Calculated properties

bare monoclinic HfO2(001), surface Hf atom (bonded to 6 O, and to F of the adsorbate; 1.0 Å below the adsorbate-free surface's top heavy atom) beside reacted SiF4 (split into F3Si (on Hf and O) and F (on Hf)), coverage 0.95 per nm² by r²SCAN+rVV10 (remark: the surface is metastable, as it has a lower form; other products may be lower) → minimum bond distance r_min(Hf–O) 2.01 Å, maximum Hf–O bond length 2.63 Å, d(Hf–F_ads) 2.23 Å
near-interface O vacancy with incorporated F in the Si4O5N2/Si(001) stack, z = 4.7 Å into amorphous Si4O5N2, with z = 0 at interface 1 by HSE06 (remark: one site in one model; its depth differs with its charge; this method missed its lab check) → Fermi-contact term A_iso for Si-29, atom of highest spin density, q = 0 -1111.4 MHz
hydroxylated wurtzite ZnO(0001), with 5.6 bridging OH per nm², surface O atom (bonded to H and 2 Zn; donating an H bond to O; 0.1 Å above the adsorbate-free surface's top heavy atom) beside the adsorbed product of the step O-In(NMe2)2* + H2O → O-In(NMe2)(OH)* + HNMe2 (earlier: In(NMe2)3 monomer binds at O-H and loses NMe2 as HNMe2), coverage 0.92 per nm² by r²SCAN ΔSCF on r²SCAN+rVV10 geometries (remark: its lab check passed, but had no case like this; the slab has an unscreened polarization field; the slab's own field lowers the top's lines by roughly 0.2 eV against the substrate's; the product may have lower forms) → O 1s BE (vs. E_vac of the adsorbate-free surface, one-point calibration to experiment) 533.42 eV, EB(O 1s) − EB(substrate O 1s) 0.14 eV, initial-state component of the O 1s binding energy shift with respect to the substrate line -0.58 eV
amorphous Ga-Zn-O with Ga:Zn = 1:1, Ga atom (neighbours O at 1.83, 1.83, 1.84 and 1.85 Å; nearest metal Ga at 3.02 Å), defect-free, melt-quenched sample 5 by HSE06 ΔSCF on r²SCAN geometries (remark: not checked against measurements; a learned potential made the glass) → core-electron binding energy shift ΔCEBE of Ga 2p from the Ga mean in the defect-free film -0.27 eV